First-principles data

Calculations on magnesium phosphide (Pn-3m, cubic) (under biaxial strain of +0.75% in the (111) plane) with SevenNet-0 (machine-learned potential) yield an energy relative to the unstrained cell of 0.859 meV/atom and a mean in-plane stress, positive in tension of 0.815 GPa.

With PBE, we obtain for Ba2ZrTiO6 (P4/mmm) (started as Pmm2) an energy relative to the P4/mmm structure of 0.00 meV/atom.